Within DFT (PBE), SnSiO4 [Cmmm] (+0.8% biaxial strain in the (100) plane) is found to have a lowest q = 0 optical phonon frequency ν_opt (minus sign if imaginary) of 145.6 cm^-1 and an average electronic part of the relative permittivity of 4.219.
Within DFT (PBE), BaHfS3 [P63/mmc] is found to have a lowest q = 0 optical phonon frequency ν_opt (minus sign if imaginary) of -56.74 cm^-1.
MnCo2Pt3Ni2 [P4mm] was studied in MACE-MPA-0 (machine-learned potential), where its lowest q = 0 optical phonon frequency ν_opt (minus sign if imaginary) equals 54.44 cm^-1.
Within DFT (PBE), NiAs-type TiAs [P63/mmc] is found to have a lowest q = 0 optical phonon frequency ν_opt (minus sign if imaginary) of 183.5 cm^-1.
Tl2CdSnTe4 [I-42m] was studied in DFT (PBE), where its lowest q = 0 optical phonon frequency ν_opt (minus sign if imaginary) equals 18.39 cm^-1.
Within DFT (PBEsol), strontium nitride chloride (Sr2NCl) [R-3m] is found to have a lowest q = 0 optical phonon frequency ν_opt (minus sign if imaginary) of 108.5 cm^-1.
Within SevenNet-0 (machine-learned potential), ordered AlAs0.25Sb0.75 [R3m] is found to have a lowest q = 0 optical phonon frequency ν_opt (minus sign if imaginary) of 42.90 cm^-1.
hexagonal moly disilicide ((0001) biaxial strain, ε = +1%) was studied in DFT (PBE), where its lowest q = 0 optical phonon frequency ν_opt (minus sign if imaginary) equals 189.3 cm^-1.